| Compound | Case | Method | Remark | Segregation energy from the same sort of site in bulk CuAl2 (negative if bound) (most stable site) [eV] |
|---|---|---|---|---|
| Ta on the Al site at the (112)[1-10] symmetric tilt grain boundary of θ-CuAl2 | with 1.21 solute atoms per square nanometre | r2SCAN | not checked against measurements; may include another fault beside the boundary; a lower structure may exist | -0.50 |